PuHfF7 (P21) was studied in r2SCAN, where its electron DOS mass m_de equals 18 m_e, its conduction-band effective DOS at 300 K equals 2e+21 per cm³, its CB1–CB2 separation within the CBM spin channel equals 0.00 eV, its exchange splitting between the conduction band minima of the two spin channels equals 1.60 eV, its valence-band density-of-states effective mass equals 30 m_e and its effective density of states at the valence band edge at 300 K equals 4.1e+21 per cm³.